DFT results

When Li2Ce2As2O (I4/mmm, #139) is calculated with r²SCAN, the magnetic moment per atom is 0.3 Bohr magnetons per atom.